Computed values

PET-OMat-S (machine-learned potential) predicts that the (001) surface of Ni3Sn2Sb2 (C2/m) (15.3 Å film) has a surface energy of 0.68 J/m2.
PBEsol gives the ZrHfSr2O6(001) surface (#14) (5.9 Å film) (remark: doubtful: it includes the strain energy of another functional's geometry) a surface energy of 1.13 J/m2.
PBE predicts that the TiHfSi2(010) surface (#11) (7.4 Å film) (remark: doubtful: it includes the strain energy of another functional's geometry) has a surface energy of 1.93 J/m2.
PET-OMAD-S (machine-learned potential) gives the MoWSi4(110) surface (#67) (7.9 Å film) a surface energy of 2.71 J/m2.
PBE predicts that the NiTiSi2(100) surface (#31) (3.8 Å film) has a surface energy of 1.44 J/m2.
PBE gives the (11-20) surface of In2Bi (P-6m2) (8.1 Å film) a surface energy of 0.32 J/m2.
PET-OMat-S (machine-learned potential) predicts that the (110) surface of BaFe2S3 (Cmcm) (13.6 Å film) has a surface energy of 0.19 J/m2.
PBE predicts that the LiBC5(010) surface (#38) (3.8 Å film) has a surface energy of 3.50 J/m2.
PBEsol gives the (11-20) surface of CdMnS2 (R3m) (8.2 Å film) (remark: not the ground state; doubtful: it includes the strain energy of another functional's geometry) a surface energy of 0.46 J/m2.
PW91 gives the (110) surface of CsCl-type LiAg (Pm-3m) (6.7 Å film) (remark: doubtful: it includes the strain energy of another functional's geometry) a surface energy of 0.65 J/m2.
rigid-ion Morse (force field) predicts that the (100) surface of BaSrZr2O6 (I-42m) (11.6 Å film) has a surface energy of 1.95 J/m2.
LDA gives the (11-20) surface of NaSbTe2 (R-3m) (10.9 Å film) (remark: doubtful: it includes the strain energy of another functional's geometry) a surface energy of 0.51 J/m2.
PBEsol predicts that the MoGeSi(110) surface (#12) (6.0 Å film) has a surface energy of 2.19 J/m2.
PBEsol gives the (010) surface of MoMn (Cmmm) (10.6 Å film) (remark: doubtful) a surface energy of 2.90 J/m2.
PET-OMat-S (machine-learned potential) predicts that the PdCoAs(010) surface (#62) (5.5 Å film) has a surface energy of 1.29 J/m2.
PBE predicts that the CoAl3(111) surface (#221) (8.6 Å film) (remark: doubtful: it includes the strain energy of another functional's geometry) has a surface energy of 0.72 J/m2.